Computed values

Formula, Space group, Theory, Enthalpy of formation [eV per atom]
MgZnO2, "Pm, No. 6", DFT-r2SCAN, -2.3
Nb2CP, "P63/mmc, No. 194", DFT-r2SCAN, -0.9